Calculated properties

Crystal; Theory; Remark; Work of separation (WoS) [J/m²]
ErAs(100) (Fm-3m) on a RbHoS2(0001) (R-3m) substrate; r2SCAN+rVV10; this method failed a lab check: work of separation; 0.25